- amorphous HfO₂ with a surface fluorine density of 6.7 nm⁻², intact adsorbed XeF2, coverage 0.84 per nm²: r2SCAN on r2SCAN+rVV10 geometries (remark: one small patch, and a learned potential made the glass; the surface is metastable, as it has a lower form; at best metastable, as a reacted form is lower) vacuum level (VL) shift due to the adsorbate, referenced to the adsorbate-free surface -0.62 eV
- CH₃/Si(111) (1 ML, atop), reacted ClF3 (split into ClF (with no bond to the surface), CH3F (with CH3 from the slab, with no bond to the surface) and F (on Si)), coverage 0.87 per nm²: r2SCAN on r2SCAN+rVV10 geometries (remark: other products may be lower) vacuum level (VL) shift due to the adsorbate, referenced to the adsorbate-free surface 0.62 eV
- hydroxylated (0001) surface of hexagonal La₂O₃ with 10.0 OH groups per nm², adsorbed product of the step O-H* + O-Zr(NEtMe)3* → (O)2Zr(NEtMe)2* + HNEtMe (earlier: Zr(NEtMe)4 binds at O-H and loses NEtMe as HNEtMe), coverage 0.83 per nm²: r2SCAN on r2SCAN+rVV10 geometries (remark: one of several forms of this termination; the surface is metastable, as it has a lower form; the product may have lower forms) vacuum level (VL) shift due to the adsorbate, referenced to the adsorbate-free surface 0.64 eV
- hydroxylated MgO(111), with 13.1 bridging OH per nm², intact adsorbed Hf(NMe2)4, coverage 1.09 per nm²: r2SCAN on r2SCAN+rVV10 geometries vacuum level (VL) shift due to the adsorbate, referenced to the adsorbate-free surface 1.32 eV